DFT results

crystal & symmetry & case & functional & remark & result \\
\hline
monoclinic GeSi7 & No. 13 & neutral vacant Si site (site 2 of 4), 32-atom cell, Si-rich & PET-MAD-S 1.6 (machine-learned potential) & - & formation energy 3.85 eV \\
monoclinic CdO2Zn & No. 8 & neutral vacant O site (site 7 of 8), 32-atom cell & hybrid DFT (HSE06) & - & computed widest gap near the Fermi level 1.391 eV; computed gap between filled and empty levels 1.391 eV \\
triclinic BiO4Te & No. 1 & Sb at the Te position (3-fold site), 1 in 8 & DFT (PBEsol) & doubtful & substitution energy 0.35 eV \\
hexagonal Cu3Mg3Y & No. 176 & (0001)-oriented surface, 6.5 Å film & DFT (r2SCAN) & - & work function 3.70 eV \\
V9Te8 & P1 & Nb substituting for V (site 1 of 9), 1 in 18 & DFT (r2SCAN) & - & substitution energy -0.13 eV \\
orthorhombic BaS3Te & No. 62 & (001)-oriented surface, 22.0 Å film & WC & - & ionization potential 4.61 eV \\
monoclinic Bi2SSe2 & No. 12 & - & HSE06+D3 & - & volume 28.1 Å³/atom \\
monoclinic fergusonite LuNbO4 & - & Pb at the Lu position, 1 in 4 & DFT-LDA & doubtful: it includes the strain energy of another functional's geometry & substitution energy 7.54 eV \\
monoclinic As5Sc6Se & No. 12 & (010)-oriented surface, 17.2 Å film & DFT (PBEsol) & - & surface energy 1.59 J/m2 \\
MgLi2SiSTe3 & Cm & - & PET-OMAD-S+D3(BJ) (machine-learned potential) & - & elastic Debye temperature 190.6 K \\
Cd5HgSeTe5 & P3m1 & Zn substituting for Hg, 1 in 4 & DFT (r2SCAN) & - & lattice constant a 4.573 Å; lattice constant c 22.47 Å; mean distance from the doped site to its 4 nearest neighbours 2.678 Å; change in volume per atom -0.907 % \\
cubic CuHfMgZn & No. 216 & - & DFT (PBEsol) & - & lowest optical phonon at the zone centre (negative if imaginary) 128.6 cm⁻¹ \\
GaHfSc2 & - & thin film exposing the (110) face, about 9 Å thick (on the ordered crystal's own axes), with In for the outermost Ga & DFT (PBEsol) & - & mean distance to the nearest neighbour 2.912 Å; height between the outermost atoms 7.355 Å; distance from a replaced site to the nearest atom of the rest of the film 2.972 Å \\
tetragonal F2MnSr2Te2 & No. 115 & neutral vacant Sr site, 28-atom cell, from the pure elements & mBEEF & doubtful: it includes the strain energy of another functional's geometry & formation energy 5.80 eV \\
hexagonal Si2Y & No. 191 & Na at the Si position, 6.25% Na & BEEF-vdW & doubtful & density of states within about 0.4 eV of the Fermi level 0.485 states/eV per atom \\
tetragonal Ag2AlMnS4 & No. 82 & - & hybrid DFT (HSE06) & doubtful: the average over energy may be far from the value at the Fermi level itself, and can even change the other way & density of states within about 0.4 eV of the Fermi level 0.270 states/eV per atom \\
trigonal CHfW & No. 157 & - & PET-OMAD-S (machine-learned potential) & - & formation energy -0.47 eV/atom \\
orthorhombic BiCu4InSn2 & No. 25 & - & DFT (r2SCAN) & - & formation energy 0.04 eV/atom \\
trigonal HKNaP & No. 156 & (11-20)-oriented surface, 12.4 Å film & DFT (PBEsol) & - & surface energy 0.40 J/m2 \\
tetragonal CaNb2O6Sr & No. 121 & (100)-oriented surface, 11.2 Å film & vdW-DF-C09 & - & density of states within about 0.2 eV of the Fermi level 0.355 states/eV per atom \\
Hf2Te & - & thin film exposing the (100) face, about 8 Å thick, with Ti for the outermost Hf & hybrid DFT (HSE06) & - & density of states within about 0.2 eV of the Fermi level 0.416 states/eV per atom; spin polarisation near the Fermi level -17.04 %; largest spin moment on one atom 1.181 μB \\
Te & Pm-3m & (001) surface, 9.5 Å film & DFT-LDA & doubtful & density of states within about 0.2 eV of the Fermi level 0.717 states/eV per atom \\
FeCoSb4 & P2/m & (110) surface, 11.2 Å film & hybrid DFT (HSE06) & - & density of states within about 0.2 eV of the Fermi level 0.102 states/eV per atom; spin polarisation near the Fermi level 41.26 %; largest spin moment on one atom 2.481 μB \\
CaNi5Al7 & C2 & - & DFT (r2SCAN) & - & density of states within about 0.4 eV of the Fermi level 0.450 states/eV per atom \\
tetragonal Pt2Rh & No. 139 & neutral H interstitial, 27-atom cell, Pt-rich & optB88-vdW & doubtful: it includes the strain energy of another functional's geometry & formation energy 0.96 eV \\
tetragonal Fe4GaTi3 & No. 123 & neutral vacant Ti site (14-fold site), 32-atom cell, from the pure elements & DFT (r2SCAN) & doubtful: it includes the strain energy of another functional's geometry & formation energy 3.81 eV \\
cubic AlPd & No. 198 & Mg at the Pd position, 1 in 16 & DFT (r2SCAN) & - & lattice constant a 4.887 Å; mean distance from the doped site to its 13 nearest neighbours 2.839 Å; change in volume per atom 1.379 % \\
CsCdAs & P4/nmm & (100) surface, 11.5 Å film & DFT-LDA & - & ionization potential 2.84 eV \\
tetragonal AlGa2NP2 & No. 119 & In at the Al position, 1 in 5 & hybrid DFT (HSE06) & - & computed widest gap near the Fermi level 1.387 eV; computed gap between filled and empty levels 1.387 eV \\
tetragonal AlZr4 & No. 87 & (110)-oriented surface, 9.9 Å film & r2SCAN+SOC & doubtful: it includes the strain energy of another functional's geometry & surface energy 2.05 J/m2 \\
trigonal S4Se2Zr3 & No. 164 & Br at the Se position, 1 in 14 & PET-OMAD-S+D3(BJ) (machine-learned potential) & - & substitution energy -0.94 eV \\
trigonal B2La3Rh9Sb & No. 164 & Cl at the B position, 1 in 4 & OFR2 & - & density of states within about 0.4 eV of the Fermi level 0.649 states/eV per atom \\